Calculated properties

## amorphous SiO2 with 4.1 OH per nm², reaction O-H* + Ru(cymene)(chd) → O-Ru(cymene)(chd·H)* (Ru(cymene)(chd) = (1,3-cyclohexadiene)(p-cymene)ruthenium) at a full inhibitor layer of bis(dimethylamino)dimethylsilane (bound by SiMe2(NMe2)2 + H* → SiC4H12N* + C2H7N; 2.1 per nm²), less one molecule per cell,, 1.45 nm² cell, gas at 10 Pa
transition-state theory on optB88-vdW//r²SCAN+rVV10 results
remark: not checked against measurements; one patch of a glass that a learned potential made; the product can fall back, so it assumes a further step that takes 1 s; the reference layer relaxed to a lower form; the slab has a lower form; with estimated vibrations
base-10 logarithm of the per-site net rate in s⁻¹ at 150 °C, assuming no competing reactions: -9.4
base-10 logarithm of the per-site net rate in s⁻¹ at 250 °C, assuming no competing reactions: -10.7
base-10 logarithm of the per-site net rate in s⁻¹ at 350 °C, assuming no competing reactions: -11.6

## a-InGaZnO4 cooled at a rate of 3 × 10¹² K/s, In atom (neighbours O at 2.09, 2.14, 2.19, 2.22, 2.36 and 2.52 Å; nearest metal Ga at 3.25 Å), defect-free quenched configuration #4
HSE06 ΔSCF on r²SCAN geometries results
remark: not checked against measurements; a learned potential made the glass
In 3d chemical shift in binding energy, referenced to the average of all In sites in the defect-free film: 0.15 eV

## monoclinic HfO2 (P2_1/c), Zr–O defect pair (Zr_Hf–O_i), charge 0, on the O site with 3 Hf at 2.04 to 2.14 Å, atom: O with 1 O at 1.49 Å, 1 Zr at 2.19 Å and 2 Hf at 2.27 to 2.43 Å, part of the defect
HSE06 ΔSCF on r²SCAN geometries results
remark: such values missed their lab check
O 1s core-level binding energy shift relative to the average over O sites in the perfect crystal: 2.32 eV